formula; space group; system; theory; remark; result
polar orthorhombic HfO2; Pca21, No. 29; defect pair of a substitutional C impurity at the O site and a substitutional Mg impurity at the Hf site, charge +4, at a 4-fold site of O, C1 symmetry, local vibrational mode: the 3rd highest of 4, mostly of atoms other than the defect's C and Mg; r2SCAN; -; "share of the mode's kinetic energy (on an O 1.30 Å from the defect's C, the higher in share of 2 such) 0.35; share of the mode's kinetic energy (on an O 1.30 Å from the defect's C, the lower in share of 2 such) 0.35; share of the mode's kinetic energy (on an O 1.27 Å from the defect's C) 0.29"
4H-SiC; -; defect pair of C on the Si site and a vacant Si site, 4H polytype, charge -2, Cs symmetry, local vibrational mode: the 2nd highest of 4 found about its light atoms, mostly of atoms other than the defect's C, in a phonon gap; r2SCAN; "the ground state's spin is unsure; further local modes may be missing"; "share of the mode's kinetic energy (on a C 1.67 Å from the defect's C) 0.26; share of the mode's kinetic energy (on a nearby C) 0.24; share of the mode's kinetic energy (on a C 1.69 Å from the defect's C) 0.08; share of the mode's kinetic energy (on a C 1.71 Å from the defect's C) 0.04; share of the mode's kinetic energy (on the defect's C) 0.03"
zinc-blende InP; -; defect pair of a substitutional Be impurity at the In site and a substitutional Si impurity at the In site, charge 0, Cs symmetry, local vibrational mode: the 9th highest of 12 found about its light atoms, in a phonon gap; r2SCAN; "further local modes may be missing; the cell may be too small"; "share of the mode's kinetic energy (on a P 2.24 Å from the defect's Be, the higher in share of 2 such) 0.39; share of the mode's kinetic energy (on the defect's Be) 0.12; share of the mode's kinetic energy (on a P 2.24 Å from the defect's Be, the lower in share of 2 such) 0.12; share of the mode's kinetic energy (on a P 2.31 Å from the defect's Be) 0.07; share of the mode's kinetic energy (on a P 2.33 Å from the defect's Si) 0.05"
c-In2O3; -; defect pair of a substitutional Ga impurity at the In site and a native O interstitial, charge +1, C1 symmetry, local vibrational mode: the only one, mainly a stretch of O-O; r2SCAN; -; "share of the mode's kinetic energy (on the defect's O) 0.51; share of the mode's kinetic energy (on an O 1.35 Å from the defect's O) 0.48; angle of the motion from a ⟨110⟩ direction (for the defect's O) 15 degrees"